r²SCAN+rVV10 gives the etch step (*O)2SiF2 + H2O(g) → (*O)SiF2(OH) + *OH (H2O breaking the Si-O back bond) on a-SiO2 with a surface fluorine concentration of 4.1 at./nm² (at the Si atom initially bonded to two F (1.56, 1.58 Å) and two O (1.60, 1.61 Å), 1.61 Å bond cleaved, 1.45 nm² surface cell) (remark: one patch of a glass that a learned potential made; one site of one small amorphous model; the surface is metastable, as it has a lower form) a dipole change Δμ per cell along the outward surface normal (TS minus starting surface) of 0.10 e Å and a change Δp in the outward component of the cell's electric dipole moment from the starting surface to the final state with products adsorbed of 0.03 e Å.
PBE0-D3(BJ)/SMD//B3LYP-D4 predicts that the splitting of the germanium–oxygen bond of GeF3-OSiH3, a cluster mimicking the oxide formed from SiGe, by a water molecule in aqueous solution (associative mechanism in pure water, 3 extra explicit H2O, alternative to the lowest-energy path found) (remark: this method missed its lab check; rough, as a constrained structure stands in for a saddle) has a ΔG‡ at 25 °C (maximum rise in G from the reactants or any prior minimum) of 44.8 kJ mol⁻¹.